Simulation summary

Ta2NiGe (#11) / DFT-r2SCAN / shortest nearest-neighbor distance 2.318 Å